formula, system, functional, total intrinsic atomic orbital charge on the outer waters [e]
aqueous-phase [BiF(H2O)7]2+, "dodecahedral, S = 0", ωB97M-V/SMD//B3LYP-D4 with 12 explicit outer waters, 0.55